First-principles data

r2SCAN + Landauer transport predicts that the Mn-decorated Σ13 [-111](431) symmetrical tilt boundary in fcc copper (substitutional at Cu site, 1.02 solute atoms/nm²) (remark: this method missed its lab check on pure metals' clean boundaries; the functionals differ widely on the added resistance; what a magnetic solute adds depends strongly on the functional; may not be converged) has an increase in resistance-area product over the clean boundary of 0.013 fΩ m², an area-specific resistance of 0.155 fΩ m², a 1 − T̄ (T̄ = mean electron transmission probability) of 15.2 % and a Landauer conductance per unit area of 0.9809 ×10¹⁵ S/m².
PBEsol + Landauer transport predicts that interstitial C at the (8 -9 1 5)/(4 -3 -1 -15) asymmetric grain boundary (86°) of hcp Ru (number 71 of 84 candidate sites, most stable first, ranked by a machine-learned force field, solute areal density 0.97 nm⁻²) (remark: the same calculation in r2SCAN missed its lab check on pure metals' clean boundaries) has an increase in resistance-area product over the clean boundary of 0.031 fΩ m², an area-specific resistance of 0.847 fΩ m², a mean electron reflection probability for incidence from the (8 -9 1 5) grain of 55.1 %, a mean electron reflection probability for incidence from the (4 -3 -1 -15) grain of 60.9 % and a Landauer conductance per unit area of 0.6851 ×10¹⁵ S/m².
LAK + Landauer transport gives Zn on the Al site at the Σ3 (112)[1-10] symmetric tilt grain boundary of CsCl-type RuAl (1.15 solutes per nm² of boundary) (remark: the same calculation in r2SCAN missed its lab check on pure metals' clean boundaries; may not be converged) an increase in resistance-area product over the clean boundary of 0.025 fΩ m², an area-specific resistance of 0.722 fΩ m², a 1 − T̄ (T̄ = mean electron transmission probability) of 49.6 % and a Landauer conductance per unit area of 0.6870 ×10¹⁵ S/m².
r2SCAN + Landauer transport predicts that interstitial C at the asymmetric 35.4° grain boundary (1 -4 1)/(-11 -4 5) (Σ27) in fcc Rh (site ranked 92 of 129 from the most stable by a learned potential, 1.09 solute atoms per nm²) (remark: this method missed its lab check on pure metals' clean boundaries) has an increase in resistance-area product over the clean boundary of 0.029 fΩ m², an area-specific resistance of 0.474 fΩ m², a mean electron reflection probability for incidence from the (1 -4 1) grain of 52.9 %, a mean electron reflection probability for incidence from the (-11 -4 5) grain of 52.6 % and a Landauer conductance per unit area of 1.112 ×10¹⁵ S/m².
LAK + Landauer transport gives Ti occupying Mo sites at a symmetric tilt boundary in C11b MoSi2 (boundary plane (112), tilt axis [1-10]) (4.89 solutes per nm² of boundary) (remark: the same calculation in r2SCAN missed its lab check on pure metals' clean boundaries; may not be converged; sensitive to the cell, as the crystal has few channels) an increase in resistance-area product over the clean boundary of 16.0 fΩ m², an area-specific resistance of 32.4 fΩ m², a 1 − T̄ (T̄ = mean electron transmission probability) of 79.0 % and a Landauer conductance per unit area of 0.02440 ×10¹⁵ S/m².
PBEsol + spin-orbit coupling + Landauer transport predicts that the phosphorus-containing Σ = 3 (111)[1-10] symmetrical tilt (coherent twin) boundary in face-centred cubic Ir (substitutional at Ir site, 5.21 solute atoms/nm²) (remark: the same calculation in r2SCAN missed its lab check on pure metals' clean boundaries; may not be converged) has an increase in resistance-area product over the clean boundary of 0.505 fΩ m², an area-specific resistance of 0.643 fΩ m², a 1 − T̄ (T̄ = mean electron transmission probability) of 53.9 % and a Landauer conductance per unit area of 0.8380 ×10¹⁵ S/m².
LAK + Landauer transport gives Ti in bcc Mo (at the Σ13 (431)[-111] STGB) (substitutional at Mo site, 0.99 solute atoms/nm²) (remark: the same calculation in r2SCAN missed its lab check on pure metals' clean boundaries; the solute hardly binds there; the solute's site lies off the boundary plane; may not be converged) an increase in resistance-area product over the clean boundary of 0.014 fΩ m², an area-specific resistance of 0.877 fΩ m², a 1 − T̄ (T̄ = mean electron transmission probability) of 50.0 % and a Landauer conductance per unit area of 0.5702 ×10¹⁵ S/m².
LAK + Landauer transport gives interstitial O at the Σ5(210)[001] STGB in CsCl-type NiAl (5.45 solutes per nm² of boundary) (remark: the same calculation in r2SCAN missed its lab check on pure metals' clean boundaries; the solute changed the boundary's structure; may not be converged) an increase in resistance-area product over the clean boundary of 0.746 fΩ m², an area-specific resistance of 1.60 fΩ m², a 1 − T̄ (T̄ = mean electron transmission probability) of 61.8 % and a Landauer conductance per unit area of 0.3870 ×10¹⁵ S/m².